Simulation summary

HSE06 predicts that Rb2Sm2PaTe6 [#12] (remark: 4f levels left out) has a calculated least direct gap of 2.16 eV.
HSE06 gives Rb4OI2 [#139] a calculated least direct gap of 2.02 eV, a calculated band gap with spin-orbit coupling of 2.01 eV and a calculated least direct gap with spin-orbit coupling of 2.01 eV.
HSE06 predicts that K2AuAsS4 [#11] has a calculated least direct gap of 1.78 eV, a calculated band gap with spin-orbit coupling of 1.73 eV and a calculated least direct gap with spin-orbit coupling of 1.73 eV.
HSE06 predicts that K2ZnP2O7 [#136] has a calculated least direct gap of 6.26 eV and a calculated band gap with spin-orbit coupling of 6.26 eV.
HSE06 gives (NH4)2PO2NH2S [#2] a calculated least direct gap of 5.42 eV and a calculated band gap with spin-orbit coupling of 5.35 eV.
HSE06 predicts that CsLaMnTe3 [#63] has a calculated least direct gap of 2.46 eV and a calculated band gap with spin-orbit coupling of 2.19 eV.
HSE06 predicts that SrEuCl4 [#123] has a calculated least direct gap of 3.77 eV.
HSE06 gives Cs2PdF4 [P4/mmm] a calculated least direct gap of 4.08 eV and a calculated band gap with spin-orbit coupling of 4.02 eV.